Compound & System & Theory & Remark & Result \\
\hline
SiH$_{2}$OC(CF$_{3}$)(CHC(CF$_{3}$)(O))/Ru(0001) & - & rev-vdW-DF2 & - & sum of net atomic Bader charges over the adsorbate -0.81 e; ΔΦ (after minus before adsorption) at one adsorbate per 1.59 nm² 0.27 eV; highest adsorbate normal-mode frequency (harmonic approximation) 2417 cm⁻¹ \\
NH$_{2}$ adsorbed on CH$_{3}$-terminated Si(111), with one CH$_{3}$ on each top Si atom & undissociated, 0.87 molecules/nm² & r2SCAN+rVV10 & at best metastable, as a reacted form is lower in r2SCAN+rVV10; a bond of the surface opens; some Bader basins are ill defined & adsorbate charge state from Bader charge analysis (net charge, electron gain negative) -0.81 e \\
Ti(HN(CH3)2)(NH2) adsorbed on N/Ti-terminated TiN(100) & - & rev-vdW-DF2 & - & sum of net atomic Bader charges over the adsorbate 0.45 e; ΔΦ (after minus before adsorption) at one adsorbate per 1.07 nm² -0.87 eV; highest adsorbate normal-mode frequency (harmonic approximation) 3423 cm⁻¹ \\
Mo(CH3NCH2)(N(CH3)2)3 adsorbed on Mo(321) & - & rev-vdW-DF2 & some starts fell apart, so it may be short-lived & sum of net atomic Bader charges over the adsorbate -0.79 e; ΔΦ (after minus before adsorption) at one adsorbate per 1.67 nm² -1.11 eV; highest adsorbate normal-mode frequency (harmonic approximation) 3074 cm⁻¹ \\
Si(OEt)4 adsorbed on bare Rh(111) & undissociated, 1.01 molecules/nm² & r2SCAN+rVV10 & - & adsorbate charge state from Bader charge analysis (net charge, electron gain negative) -0.02 e; ΔΦ$_{ads}$ -2.20 eV \\
H$_{2}$O precursor or reactant on a fluorinated α-Al$_{2}$O$_{3}$(0001) surface with 15.3 bridging fluorine atoms per nm² & undissociated, 0.73 molecules/nm² & r2SCAN+rVV10 & - & adsorbate charge state from Bader charge analysis (net charge, electron gain negative) 0.02 e; vacuum energy level shift on adsorption -0.24 eV \\
AlCl3 adsorbed on α-quartz SiO2(10-10) with 7.6 vicinal silanols per nm² & undissociated, 0.76 molecules/nm² & r2SCAN+rVV10 & - & adsorbate charge state from Bader charge analysis (net charge, electron gain negative) 0.04 e; vacuum energy level shift on adsorption 0.60 eV \\
CH adsorbed on the Pt(111) surface & - & rev-vdW-DF2 & - & sum of net atomic Bader charges over the adsorbate -0.13 e; ΔΦ (after minus before adsorption) at one adsorbate per 1.29 nm² -0.22 eV; highest adsorbate normal-mode frequency (harmonic approximation) 2986 cm⁻¹ \\
CH$_{3}$CNCH$_{3}$(ads) on RuAl(100) with Al termination & - & rev-vdW-DF2 & - & sum of net atomic Bader charges over the adsorbate -0.96 e; ΔΦ (after minus before adsorption) at one adsorbate per 1.07 nm² -0.43 eV; highest adsorbate normal-mode frequency (harmonic approximation) 3018 cm⁻¹ \\
GeH4 adsorbed on AlN(0001), with NH2 on three in four of the top Al atoms and NH3 on the rest & coverage 1.00 per nm², intact & r2SCAN+rVV10 & the slab has an unscreened polarization field & adsorbate charge state from Bader charge analysis (net charge, electron gain negative) 0.00 e; vacuum energy level shift on adsorption 0.08 eV \\
GaMe3 adsorbed on diamond(100)-(2×1), with one H on each dimer atom & coverage 0.99 per nm², intact & r2SCAN+rVV10 & - & adsorbate charge state from Bader charge analysis (net charge, electron gain negative) -0.01 e; vacuum energy level shift on adsorption 0.05 eV \\
Sn(NMe2)4 adsorbed on Ir(111), with a quarter layer of O in fcc hollows (2×2) & coverage 0.98 per nm², intact & r2SCAN+rVV10 & partly dissociated, with a bond stretched by over 18% & adsorbate charge state from Bader charge analysis (net charge, electron gain negative) 0.37 e; ΔΦ$_{ads}$ -1.39 eV \\
SiF$_{4}$ adsorbed on the silicon-terminated (112) face of tetragonal MoSi$_{2}$ already carrying 7.3 silicon adatoms per square nanometer & in-plane cell area 1.24 nm² & rev-vdW-DF2 & the search may have missed a lower arrangement of the layer & sum of net atomic Bader charges over the adsorbate -0.07 e; work-function difference between the surface with and without the adsorbate 0.03 eV; highest adsorbate normal-mode frequency (harmonic approximation) 980 cm⁻¹ \\
BCl$_{3}$(ads) on freestanding ML-WSe$_{2}$ & undissociated, 0.66 molecules/nm² & r2SCAN+rVV10 & - & adsorbate charge state from Bader charge analysis (net charge, electron gain negative) -0.02 e; vacuum energy level shift on adsorption 0.00 eV \\
dicobalt hexacarbonyl tert-butylacetylene adsorbed on bare bixbyite Y2O3(111) & undissociated, 0.52 molecules/nm² & r2SCAN+rVV10 & - & adsorbate charge state from Bader charge analysis (net charge, electron gain negative) -0.40 e; vacuum energy level shift on adsorption 0.31 eV \\
HCOO adsorbed on the Ni(111) surface & - & rev-vdW-DF2 & - & sum of net atomic Bader charges over the adsorbate -0.59 e; ΔΦ (after minus before adsorption) at one adsorbate per 0.85 nm² -0.29 eV; highest adsorbate normal-mode frequency (harmonic approximation) 2951 cm⁻¹ \\